Simulation summary

| Crystal | Space group | System | Functional | Theoretical smallest direct gap [eV] | lab value |
|---|---|---|---|---|---|
| pyrochlore Pb2Ta2O7 | Fd-3m | - | mBJ | 1.973 | - |
| NaCl-type MgSe | - | - | PBE | 2.397 | MgSe (zinc blende, F-43m): band gap = 4.05 eV (300 K) |
| HfGeSi2O8 | P3m1 | - | GLLB-SC | 7.389 | - |
| orthorhombic Cd₂SeSO₈ | No. 38 | on the lattice of Cu2SeSO8 | PBE+U | 3.100 | - |
| ZrSnS<sub>4</sub> (zirconium tin sulfide) | - | 2D form, biaxial strain ε<sub>∥</sub> = -0.5% | HSE06@PBE | 1.803 | - |
| ScCu<sub>2</sub>AlO<sub>4</sub> (scandium copper aluminum oxide) | P-3m1, No. 164 | at the lattice parameters of ScCu<sub>2</sub>GaO<sub>4</sub> | HSE06 | 3.777 | - |
| Cs<sub>4</sub>CdPb<sub>3</sub>Br<sub>12</sub> (cesium cadmium lead bromide) | Im-3m, No. 229 | (001) biaxial strain, ε = -1.2% | PBEsol | 2.119 | - |
| Ba2SnTiO6 | Fm-3m | - | HSE06 | 4.500 | - |